crystal	space group	system	functional	result
Cu$_2$ZnSiSe$_2$S$_2$	C2	(100) surface, terminated by half a layer of Cu over SeS, from the bulk band edges	hybrid DFT (HSE06)	electron affinity χ 3.20 eV
Y$_2$FeCo	R3m	-	r²SCAN+rVV10	NN Fe–Co separation 2.22 Å; NN Y–Co separation 2.91 Å; NN Y–Fe separation 2.91 Å